Computed values

formula & theory & remark & log10(k∞,max/s⁻¹) at 200 °C & log10(k∞,max/s⁻¹) at 300 °C & log10(k∞,max/s⁻¹) at 400 °C \\
\hline
the gas-phase reaction Y(C5Me5)3 → Y(C5Me5)2 + C5Me5 & a collision-limit estimate on PBE0-D3(BJ) & not checked against measurements & 1.8 & 5.7 & 8.3 \\
gas-phase reaction SiMe3(GeH3) → SiMe3 + GeH3 & a collision-limit estimate on PBE0-D3(BJ) & not checked against measurements & -15.4 & -9.6 & -5.5 \\
gas-phase reaction Sr(iPrCp)2 → Sr(iPrCp) + iPrCp & a collision-limit estimate on r2SCAN-D4//PBE0-D3(BJ) & not checked against measurements & -18.5 & -11.6 & -6.7 \\
gas-phase reaction LaCp3(PMe3) → LaCp3 + PMe3 & a collision-limit estimate on ωB97M(2)//PBE0-D3(BJ) & not checked against measurements & 8.8 & 10.5 & 11.8 \\
gas-phase reaction RuCpEt(CO)2 → RuEt(CO)2 + Cp & a collision-limit estimate on r2SCAN-D4//PBE0-D3(BJ) & not checked against measurements & -18.7 & -11.8 & -7.0 \\
gas-phase reaction [ZnClI]2 → 2 ZnClI & a collision-limit estimate on CCSD(T)//PBE0-D3(BJ) & not checked against measurements & 6.9 & 8.7 & 10.0 \\
gas-phase reaction Co(CO)3(NO) → Co(CO)3 + NO & a collision-limit estimate on ωB97M-V//PBE0-D3(BJ) & not checked against measurements; the functionals disagree widely; spin-contaminated & 2.2 & 5.1 & 7.2 \\
the gas-phase reaction CF3 → CF2 + F & a collision-limit estimate on ωB97M-V//PBE0-D3(BJ) & not checked against measurements & -21.0 & -14.3 & -9.7 \\